TiPdNi4 (F-43m, No. 216), +2.4% uniaxial strain along [001] by HSEsol => density of states within about 0.2 eV of the Fermi energy 0.417 states/eV per atom
PbSnS2 (Amm2, No. 38), +1% biaxial strain in the (001) plane by DFT-LDA (remark: doubtful) => hole conductivity effective mass (directional harmonic mean) 0.158 m_0